CuNi₂Ru in R3m | r2SCAN (remark: doubtful) | net moment: 0.4 μB per atom
YMn2Ge2 in I4/mmm, (100) surface, 3.9 Å film | PBEsol | net moment: 1.2 μB per atom
SrCoAsO6 in P312, (11-20) surface, 7.3 Å film | r2SCAN | net moment: 0.2 μB per atom
Ru2CoCu in P-6m2, (11-20) surface, 5.2 Å film | HSEsol | net moment: 1.4 μB per atom
(110) Pt₅Co surface in P4/mmm, 7.7 Å thick layer | r2SCAN | net moment: 0.6 μB per atom
NiPd, film with its surfaces parallel to the (112̄0) planes, thickness ~8 Å, Ru replacing the outermost Pd atoms | r2SCAN | net moment: 1.0 μB per atom
Fe3CoPt4 in P4/mmm | HSE06 | net moment: 1.7 μB per atom
Ni₃Mn in R3̄m | r2SCAN | net moment: 1.4 μB per atom [experiment: Ni3Mn (phase not stated): saturation moment per atom = 1.02 μB]